DFT results

compound, system, functional, remark, "vacuum potential energy step change from the unmodified surface, relative to the deep-slab potential [eV]"
"Ge(110):H with one H on every top-layer Ge atom, after uptake of 4.4 HF per nm²", A = 1.36 nm² per surface cell, HSE06//r2SCAN+rVV10, "a rebuilt layer, which a real surface needn't reach; r2SCAN+rVV10 missed its lab check on level shifts", 0.57